Simulation summary

DFT-r2SCAN predicts that Nb6Mg3O11 (space group P-3m1, #164) has a m*_e along the lightest axis of 1.38 m₀, a heaviest principal electron mass of 1.41 m₀, a splitting between the lowest and next conduction bands at the conduction band minimum of 1.25 eV, a smallest splitting between the lowest and next conduction bands near the conduction band minimum of 1.14 eV, an energy separation between the CBM and the opposite-spin conduction band edge of 0.00 eV and a minimum eigenvalue of the hole effective-mass tensor of 1.70 m₀. DFT-r2SCAN predicts that In23La8 (space group P4/mmm, #123) (treated as non-magnetic) has a ΔH_f of -0.6 eV/atom. DFT-r2SCAN predicts that AlMo6Ge (space group P-4m2, #115) has a calculated VBM–CBM gap of 0.0 eV. r²SCAN0 gives CrCa8Sr23O32 (space group P4/mmm, #123) a ΔH_f of -2.9 eV/atom. DFT-HSE06 predicts that LaAgC2O6 (space group Pmc2_1, #26) has a calculated VBM–CBM gap of 4.5 eV. DFT-r2SCAN gives CoY2C (space group Cmcm, #63) (remark: the magnetic order is undecided) a largest atomic magnetic moment of 1.59 Bohr magnetons, a net magnetization of 0.00 T, a spin polarization ratio at the Fermi energy (absolute value) of 0.00 % and an energy gain of the FM state over the most stable alternative spin configuration of -3 meV per magnetic atom. DFT-r2SCAN predicts that ScNi4P3 (space group Amm2) has a calculated VBM–CBM gap of 0.0 eV. DFT-r2SCAN predicts that Al2Ta (space group Pnma, #62) has a shear modulus G of 95 GPa and a modulus of elasticity in tension of 235 GPa. derived from HSE06, and from the study of doping limits (r²SCAN+rVV10, against HSE06's band edges) gives ZnGeAsP (space group Cc, #9) an energy span from the hole-doping limit to the electron-doping limit of 1.46 eV. DFT-r2SCAN gives GaNiLu (space group Pnma, #62) a bulk elastic modulus of 110 GPa. r²SCAN+rVV10 predicts that monoclinic MoGd2O6 has a ΔH_f of -3.2 eV/atom. DFT-PBEsol gives a (01-12)-oriented surface of WTi9Sc8B36 (space group R-3m, #166) a WF of 4.1 eV. DFT-r2SCAN predicts that a (114)-oriented surface of AlCo2Fe2 (space group I4/mmm, #139) has a γ_surf of 2.7 J m-2. DFT-HSE06 gives LaNb7O19 (space group P321) a calculated E_g (direct) of 3.79 eV. r²SCAN+rVV10 predicts that Pb3BaO4 (space group P-3m1, #164) has a bulk elastic modulus of 30 GPa. DFT-r2SCAN predicts that TaTiSi (space group I4/mmm, #139) has a largest atomic magnetic moment of 0.33 Bohr magnetons, a net magnetization of 0.00 T, a spin polarization ratio at the Fermi energy (absolute value) of 0.00 % and an energy gain of the FM state over the most stable alternative spin configuration of -8 meV per magnetic atom. DFT-r2SCAN gives Nd2Si2O7 (space group Fd-3m, #227) a calculated density of 6.29 g/cm³ and a formation energy with respect to competing phases of 327 meV atom⁻¹. Experimentally, Nd2Si2O7 (type A (tetragonal), P41) has a density of 5.38 g/cm³ (293 K, pyknometer). DFT-r2SCAN gives Pb3Mg5Ba2 (space group Ibam, #72) a calculated density of 5.50 g/cm³, a formation energy with respect to competing phases of 39 meV atom⁻¹, a crystal binding energy relative to isolated atoms of 2.52 eV/atom and an electronic density of states at the Fermi level N(E_F) of 0.25 per eV per atom. r²SCANh predicts that Ti5ThZn4O16 (space group Cm, #8) has a net spin moment of 0.0 μB per atom. r²SCAN+rVV10 gives Mg2P2Se6 (space group R-3) a calculated VBM–CBM gap of 2.4 eV. r²SCANh gives Mg26PbSe27 (space group Fm-3m, #225) a mean atomic volume of 21 Å³ per atom. DFT-r2SCAN predicts that Nb3N2 (space group R-3c, #167) has a mean atomic volume of 12 Å³ per atom. r²SCAN+rVV10 gives zincblende MgSe a calculated density of 3.29 g/cm³, a formation energy with respect to competing phases of 24 meV atom⁻¹ and a crystal binding energy relative to isolated atoms of 3.71 eV/atom. As measured, MgSe (cubic) has a density of 4.2 g/cm³. As measured, MgSe (phase not stated) has a cohesive energy of 662 kJ/mol, or 3.43 eV per atom (heats of formation). r²SCAN+rVV10 predicts that SrTe2 (space group Pa-3, #205) has a bulk elastic modulus of 29 GPa.